r2SCAN+rVV10 run on zinc blende GaN with Zn on 25% of the cation sites and Mo on 8.33% of the cation sites, stress-free, one quasi-random Ga32Zn12Mo4N48 cell finished: CN_eff(Ga) = 3.9, average bond length of Ga = 1.943 Å, CN_eff(Zn) = 3.8, average bond length of Zn = 2.008 Å, CN_eff(Mo) = 4.0, average bond length of Mo = 1.870 Å
r2SCAN+rVV10 run on Mg/W co-substituted GaN in the layered hexagonal phase, kept flat, with cation-site fractions of 37.5% and 12.5%, respectively, unstressed, disorder represented by a single Ga24Mg18W6N48 quasirandom cell (remark: an electronic state is unsure) finished: CN_eff(Ga) = 3.9, average bond length of Ga = 1.976 Å, CN_eff(Mg) = 4.3, average bond length of Mg = 2.099 Å, CN_eff(W) = 4.2, average bond length of W = 1.921 Å
r2SCAN+rVV10 run on Zn/Zr co-substituted GaN in the layered hexagonal phase, kept flat, with cation-site fractions of 8.33% and 8.33%, respectively, in-plane lattice fixed to that of wurtzite (0001) at +2% biaxial strain, one Ga40Zn4Zr4N48 special quasirandom structure finished: CN_eff(Ga) = 3.3, average bond length of Ga = 1.903 Å, CN_eff(Zn) = 3.1, average bond length of Zn = 1.962 Å, CN_eff(Zr) = 4.1, average bond length of Zr = 2.061 Å